When Ca4MgAl10C10 (space group C2/m) is calculated with r²SCAN, the E_form is -0.3 eV/atom.
When HgAg2SiTe4 (space group I-4, no. 82) is calculated with r²SCAN, the E_form is -0.1 eV/atom.
We ran r²SCAN on hafnium oxide (HfO2) (space group Pa-3, no. 205) and found that its E_form is -3.7 eV/atom. In the lab, HfO2 (monoclinic, P21/c) shows a formation enthalpy of -1144.7 kJ/mol (298 K).
When Mo2W2TlNa2O12 (space group Pmma, no. 51) is calculated with r²SCAN, the E_form is -2.1 eV/atom.
When Pd5GeSb (space group P4/mmm, no. 123) is calculated with vdW-DF-cx, the E_form is -0.5 eV/atom.
We ran r²SCAN on tantalum oxyphosphate (TaO(PO4)) (space group Imm2, no. 44) and found that its E_form is -2.8 eV/atom.
We ran r²SCAN on Si2BP (space group I-42d, no. 122) and found that its E_form is -0.2 eV/atom.
We ran r²SCAN on Sc3SiC3 (space group P6_3mc, no. 186) and found that its E_form is -0.5 eV/atom.